First-principles data

Ti3CTe3 (No. 11) | DFT (r2SCAN) | electrons per atom (filled shells, Te 5p) 4.4 | band centre from the Fermi level (filled shells, Te 5p) -2.99 eV
RhRu4FeTi2B2 (No. 10) | DFT (r2SCAN) | electrons per atom (filled shells, Rh 4d) 8.2 | band centre from the Fermi level (filled shells, Rh 4d) -3.24 eV | electrons per atom (filled shells, B 2p) 2.5 | band centre from the Fermi level (filled shells, B 2p) -4.41 eV